## reaction Co(tmeda)* → Co* + tmeda* on Si-terminated CoSi2(111), tmeda: tetramethylethylenediamine
rev-vdW-DF2 results
remark: this method missed its lab check
activation barrier from the adsorbed reactant: 0.61 eV

## reaction RhCl3* → RhCl2* + Cl* on Si-terminated MnP-type RhSi(011) (axes b < a < c) precovered with 3.8 N(CH3)2 per nm², surface cell area 1.58 nm²
rev-vdW-DF2 results
remark: this method missed its lab check on clean surfaces' barriers; the layer rearranges into a higher form than its reference, and a lower one may exist; an adsorbed state may be short-lived; it may split as it lands
activation barrier from the adsorbed reactant: 0.25 eV